DFT results

formula, space group, case, functional, ¹¹⁵In nuclear quadrupole coupling constant [MHz], local spin population from Voronoi analysis [electrons]
bixbyite diindium trioxide, #206, "substitutional titanium on the indium site complexed with a native oxygen interstitial, charge +2, spin 1/2, on the In site with 6 O at a mean 2.19 Å, about C1 symmetry, nucleus: In with 6 O at 2.08 to 2.29 Å, 3.21 Å from the atom with the most spin", r2SCAN on HSE06 geometries, 165, -0.001